DFT results

Formula & Symmetry & Method & Result \\
\hline
monoclinic Cs$_{2}$BaZn$_{2}$S$_{4}$ & C2/m & PET-OMat-S (machine-learned potential) & average volume per atom 31.3 Å3/atom \\
cubic CoNiZn$_{2}$ & Fm$\bar{3}$m & GAM & mean density of states in a window of roughly ±0.4 eV centred on E$_{F}$ 0.914 states/eV per atom \\